Simulation summary

1. Lu2Os (space group I4/mmm): r2SCAN shear modulus 41 GPa, Young's modulus 105 GPa